Simulation summary

With r2SCAN molecular dynamics, we obtain for the recoil ejection of O from the surface of pristine TiN(100) after an uptake of 5.6 O atoms nm⁻² (T = 0 K, cell area A = 0.71 nm², E_recoil = 9.942 eV, outward and ⊥ surface, outermost O bound to 2 substrate Ti atoms, single trajectory) an oxygen height increase Δh at 5.08 fs of 0.54 Å, an oxygen height increase Δh at 11.17 fs of 1.06 Å, an oxygen height increase Δh at 17.88 fs of 1.50 Å, an oxygen height increase Δh at 27.99 fs of 2.03 Å, an oxygen height increase Δh at 40.73 fs of 2.56 Å and an oxygen height increase Δh at 53.53 fs of 3.01 Å.

With r2SCAN molecular dynamics, we obtain for the recoil ejection of O from the surface of SiO2(101) (α-cristobalite) with a surface Cl density of 4.9 nm⁻² (O atom 1.87 Å below the topmost atom, with 2 O-Si bonds to the surface, 11.28 eV recoil along the outward surface normal, 1.63 nm² cell, 0 K, single trajectory) an oxygen height increase Δh at 4.75 fs of 0.54 Å, an oxygen height increase Δh at 10.37 fs of 1.06 Å, an oxygen height increase Δh at 18.59 fs of 1.58 Å, an oxygen height increase Δh at 28.8 fs of 2.01 Å, an oxygen height increase Δh at 45.35 fs of 2.52 Å and an oxygen height increase Δh at 66.35 fs of 3.02 Å.